{"compound": "Ca1 O2 Sr1", "space_group": "P4/mmm, no. 123", "method": "OFR2", "energy of mixing from SrO and CaO in the Fm-3m structure [meV/atom]": 52.79}